DFT results

When HCHO adsorbed on the (0001) face of ruthenium with an existing adlayer of 2.5 acac/nm² (1.59 nm² cell, acac: acetylacetonate) is calculated with rev-vdW-DF2, the sum of net atomic Bader charges over the adsorbate is -0.66 e, the work-function difference between the surface with and without the adsorbate is 0.02 eV and the wavenumber of the stiffest harmonic adsorbate mode is 2945 cm-1. We ran rev-vdW-DF2 on an ordered monolayer of the carboxylic acid C19H38O2 (R-COOH → RCOO* + ½ H2, R = octadecyl) on clean β-Mo₂N-structure W₂N(001), tetragonal phase (surface density 5.46 molecules per nm², 1 in each cell) (remark: this kind of calculation missed its lab check) and found that its monolayer thickness (top atom of the uncoated surface to top atom of the molecules, excluding H) is 23.5 Å. When AlAs:Si (F-43m, N_Si = 3.4×10²⁰ cm⁻³, 1.56% of Al sites) (neutral dopants arranged periodically, fixed undoped r2SCAN cell, without spin-orbit interaction) is calculated with LAK on r2SCAN geometries (remark: the same calculation in HSE06 missed its lab check), the theoretical band gap change of the undoped host at the same electron concentration in a jellium background is 0.000 eV, the optical effective mass m*_opt of the dopant-free host with as many extra electrons and a uniform neutralizing background is 0.404 m₀ and the Drude plasma frequency of the pristine host with the same electron concentration and a uniform compensating background is 1.08 eV. When NO on the bare Cu₂O(111) surface (intact molecule, surface coverage 0.81 nm^-2) is calculated with r2SCAN+rVV10 (remark: distant slab atoms move, so it may depend on the cell's size; the surface is metastable, as it has a lower form), the shortest N(adsorbate)-Cu(surface) bond length is 1.79 Å and the largest adsorption-induced change in N-O bond length is 0.020 Å. When F2 adsorbed on fluorinated anatase TiO2(101), with 5.2 terminal F and 5.2 bridging F per nm² (coverage 0.86 per nm², reacted: split into 2 × F (on Ti), 1 F-F bond opened) is calculated with r2SCAN+rVV10 (remark: not checked against measurements; other products may be lower), the ΔE_ads, reactive, from the gas phase (exothermic < 0) is -0.24 eV. When a lone Mg adatom at a step of Ag(100) whose edge runs along a close-packed row is calculated with RPBE (remark: the same calculation in r2SCAN+rVV10 missed its lab check on barriers), the diffusion barrier for hops on the terrace above the step is 0.319 eV, the diffusion barrier for hopping along the lower step edge is 0.232 eV, the descent saddle-point energy for the hop mechanism, relative to the upper-edge adsorption site is 0.414 eV, the excess energy of the hop-down transition state over the terrace-hop transition state is 0.186 eV, the downhill exchange barrier at the step, from the upper edge is 0.233 eV and the E_ES (exchange), descent saddle relative to terrace saddle is 0.005 eV. We ran r2SCAN with semicore states on an O atom (bonded to 2 Ga and 1 Zn at 1.81 to 1.97 Å) in amorphous Ga-Zn mixed oxide with a molar Ga-to-Zn ratio of 2:1 (melt-quench model no. 5, without defects) (remark: such values missed their lab check; a learned potential made the glass) and found that its C_Q(¹⁷O) is 5.47 MHz. When *NH₃ → *NH₂ + *H on Mo(321) predosed with fluorine to 10.8 atoms nm⁻² (1.11 nm² of surface per periodic cell) is calculated with r2SCAN+rVV10//rev-vdW-DF2 (remark: the same calculation in rev-vdW-DF2 missed its lab check on clean surfaces' barriers; any barrier to entering the layer is left out), the transition-state energy relative to the gas-phase reactant is 0.14 eV. We ran DFT-HSE06 on Sn on Hf's site next to Ti on Hf's site in monoclinic HfO2 (P21/c) (charge +1, spin 1/2, about C1 symmetry, nucleus: O with 1 Sn at 2.03 Å and 2 Hf at 2.07 to 2.18 Å, 2.8 Å from the atom with the most spin) and found that its atomic p spin population ρ_p (PAW sphere) is 0.023 electrons. When carbon substituting for phosphorus next to antisite phosphorus on the indium sublattice in zinc blende indium monophosphide (charge +1, C3v symmetry, local vibrational mode: the 3rd highest of 8 found about its light atoms) is calculated with RPBE at r2SCAN's lattice (remark: further local modes may be missing; may lie within the host's longitudinal optical band), the vibrational wavenumber in the harmonic approximation using a cell with 64 sites and a single k point is 346 cm-1. We ran detailed balance with unit sticking on r2SCAN+rVV10//rev-vdW-DF2 on ZrF4 adsorbed on Al-terminated D023-ZrAl3(110) (remark: the same calculation in rev-vdW-DF2 missed its lab check on binding energies) and found that its log10(k_d/s⁻¹) for desorption at 200 °C is -9.0, its log10(k_d/s⁻¹) for desorption at 300 °C is -4.4 and its log10(k_d/s⁻¹) for desorption at 400 °C is -1.2. We ran r2SCAN-D4/SMD//B3LYP-D4 on the scission of the Si-N bond of SiF₃-N(SiH₃)₂ (a Si3N4 model cluster) by HF₂⁻ in aqueous solution (6 additional explicit water molecules, 1 M etchant, associative pathway, not the lowest path found) (remark: this method missed its lab check; rough, as a constrained structure stands in for a saddle; ωB97M-V's Si-N barriers are far below those from measured etch rates) and found that its Gibbs free energy barrier at 25 °C (largest rise from the reactants or any preceding minimum) is 39.2 kJ/mol.